* MoO3-II (P21/m), P substituting for Mo, 25% P: r²SCAN total spin moment ms of the cell 1 μB, maximum atom-resolved spin moment 0.571 μB
* AlCdSSb (R3m, no. 160): PET-OMat-S (machine-learned potential) (remark: without LO-TO splitting) top zone-centre optical mode 395 cm^-1
* Al2B2N3As (Cm), (010) surface, 5.3 Å film: r²SCAN mean nearest-neighbour distance 1.561 Å, slab thickness between the outermost nuclei 8.877 Å, shortest interatomic contact 1.301 Å
* IrCu3Al6, (11-20) film, about 8 Å thick: GGA-PBEsol DOS near EF (about ±0.2 eV) 0.280 states/eV per atom
* InGa2BAs4 (R3m): HSE06 DOS near EF (about ±0.4 eV) 0.026 states/eV per atom
* Sb4Te3 (R-3m, no. 166), Mn replacing Sb (MnSb) (6-fold site), 1-in-28 replacement: r2SCAN+rVV10 substitutional energy -0.98 eV
* silica (Ibam, no. 72): LAK computed width of the largest electronic gap close to EF 6.099 eV, computed electronic gap between occupied and empty levels 6.099 eV; vs lab value: SiO2 (amorphous): band gap 8.8 eV (photoconductivity threshold taken as the gap)
* antifluorite lithium oxide, (311) facet, slab thickness = 5.5 Å: HISS valence band maximum below the vacuum level 5.05 eV
* In2NTi6 (P4/mmm, no. 123), Sn replacing Ti (SnTi) (14-fold site), 8.33% Sn substitution: r²SCAN DOS near EF (about ±0.4 eV) 1.080 states/eV per atom
* CsGaP (Immm, no. 71), Si replacing P (SiP), 1-in-10 replacement: r²SCAN substitutional energy 1.83 eV
* AlCu2Ni3 (P-3m1, no. 164), (0001) facet, slab thickness = 18.5 Å: BEEF-vdW (remark: doubtful: it includes the strain energy of another functional's geometry) specific surface energy 1.90 J m-2
* SbSiV (P4/nmm, no. 129), (100) facet, slab thickness = 3.5 Å: r2SCAN+SOC specific surface energy 1.28 J m-2
* BiO3Sc (Pnma, no. 62), (001) facet, slab thickness = 11.1 Å: PET-OMAD-S (machine-learned potential) specific surface energy 0.96 J m-2
* NiAuSn6 (C2/m): MACE-MPA-0 (machine-learned potential) average volume per atom 26.7 Å3/atom
* Sc5SbSe5, (100) film, about 12 Å thick (on the ordered crystal's own axes): LDA computed VBM–CBM gap 0.00 eV
* HfTiGe (Fmmm): PBEsol+DMFT max. long-lived d moment (PM state) 0.310 μB, instantaneous d-shell moment (maximum over sites) 1.662 μB, mass enhancement factor 1.257